DFT results

Formula; Space group; System; Functional; Remark; Result; measured
MnCoGe; P63/mmc; V substituting for Mn, 8.33% V; v2-sregTM; doubtful; "N(E) within ~0.4 eV of E_F 0.747 states/eV per atom; spin polarisation near the Fermi level -11.86 %; total spin magnetic moment of the cell 34.05 μB; max. atomic spin moment m_s 2.827 μB"; -
Sc2Zn3Al; P63/mmc; (10-10) surface, 13.6 Å film; LDA; -; N(E) within ~0.2 eV of E_F 0.972 states/eV per atom; -
Gd2Ti2O7; Fd-3m; -; AM05+U; -; max. atomic spin moment m_s 6.858 μB; ordered moment = 1.9 μB (pyrochlore, for Gd, 0.25 K, less ordered Gd sublattice (1/4 of sites), 4-k model, neutron diffraction)
triclinic Rb2Ga2Se3S; P1; -; r2SCAN; -; Debye temperature from elastic wave velocities 147.3 K; -